Simulation summary

Al2PAs (R3m) by PBE (remark: doubtful: it includes the strain energy of another functional's geometry) -> formation energy -0.58 eV/atom